Crystal  Symmetry  Theory  Result
LaRu3B2  P6/mmm, hexagonal  r2SCAN meta-GGA  product of resistivity and electron mean free path along the least favourable axis 11.9 ×10⁻¹⁶ Ω m²
Ag5Ge2Te7  C2, monoclinic  r2SCAN+rVV10  V/N 30.5 Å^3/atom
Ba2NiFe10Sn2O22  P-3m1, trigonal  r2SCAN+U  effective density of states in the valence band at 300 K 1.7e+20 cm⁻³; splitting between the top valence band and the next same-spin band 0.00 eV; absolute energy difference between the majority- and minority-spin VBMs 0.00 eV
Cu2HfTeSeS  C2/m  HSE06 hybrid DFT  calculated band gap 0.78 eV
RbVO2(SO4)·3H2O  P2_1, monoclinic  r2SCAN meta-GGA  average Rb Bader charge 0.91 e; average V Bader charge 2.30 e; average H Bader charge 0.63 e; average S Bader charge 4.08 e; average O Bader charge -1.23 e
C28H26CuN4O10  P-1, triclinic  r2SCAN+rVV10  opposite-spin valence band edge below the VBM 0.13 eV; E_CBM(opposite spin) − E_CBM 0.47 eV
UP2O6F2  P-3m1, trigonal  r2SCAN+rVV10 shifted to the HSE06 gap  index of refraction at 589 nm for light polarized perpendicular to the c-axis 1.67; refractive index along the c axis at 589 nm 1.59
Zr2NbIr9  P4/mmm  r2SCAN meta-GGA  density of states at the Fermi level with spin-orbit coupling 0.53 per eV per atom; cohesive energy with SOC 7.01 eV atom⁻¹